Simulation summary

## cleavage of the Si–C bond of Si(OSiH$_{3}$)(OH)$_{2}$–CH$_{3}$, a molecular model of a low-κ organosilicate dielectric, by a pair of HF molecules in water, associative reaction path, 1 M etchant as a preformed complex, 3 added explicit waters
PBE0-D3(BJ)/SMD//B3LYP-D4 results
remark: this method missed its lab check; the change with temperature is unreliable
log10(k$_{Eyring}$/s⁻¹) per bond at 80 °C with 1 mol/L pre-associated etchant: -14.0

## gaseous ZnEt(NCO), name: ethyl(isocyanato)zinc
G0W0@ωB97X-D3(BJ)//ωB97X-D3(BJ) results
remark: not checked against measurements
ionization energy of occupied level 14, counted from the highest, degenerate levels grouped: 24.3 eV
ionization energy of occupied level 15, counted from the highest, degenerate levels grouped: 28.1 eV
ionization energy of occupied level 16, counted from the highest, degenerate levels grouped: 33.0 eV